compound	symmetry	case	theory	work function [eV]
Au2Ag3	C2/m	(001) surface, 13.6 Å film	r2SCAN meta-GGA	4.22
B19 VPt(001) surface	-	9.5 Å slab	r2SCAN+SOC	5.09
Mo2CoB2	-	(100) film, about 11 Å thick	r2SCAN meta-GGA	4.44
MoAl(001) surface	#227	4.6 Å slab	r2SCAN meta-GGA	3.98